DFT results

Formula	Space group	System	Method	Median mean free path (MFP) of heat-conducting phonons [nm]	Median v$_g$ (heat carriers) [km/s]	Median relaxation time of heat-carrying phonons [ps]
Sr$_6$InCr(BO$_3$)$_6$	R-3	at 600 K	r2SCAN+U	11	3.1	3.0
magnesium tin nitride	I-42d	at 600 K	r2SCAN	110	3.8	26
D1a MoNi$_4$	-	at 300 K	r2SCAN	15	2.6	6.8
Zr$_2$N$_2$Se	P6$_3$/mmc	at 300 K	r2SCAN	44	3.1	13
Sr$_3$GeO	Pnma	at 300 K	r2SCAN+rVV10	6.5	2.0	4.1
Ba$_2$Cu$_2$ThSe$_5$	C2/m	at 300 K	r2SCAN+rVV10	28	1.8	14
CoB	Pnma	at 600 K	r2SCAN	18	4.0	4.3
BaGe2O5	Cmce	at 300 K	r2SCAN	37	2.8	11